{"compound": "C on Si's site with added H near the interface of nitrided SiO2 on 4H-SiC(11-20)", "system": "2.3 Å into the 4H-SiC from interface 1", "method": "DFT-HSE06", "remark": "one site in one model; the passivant doesn't stay bonded at the defect; not checked against measurements", "binding energy (positive if bound) relative to interstitial H 6.8 Å into the 4H-SiC (Fermi level at the VBM of 4H-SiC) [eV]": 2.44, "binding energy (positive if bound) relative to interstitial H 6.8 Å into the 4H-SiC (Fermi level at mid-gap of 4H-SiC) [eV]": 2.44}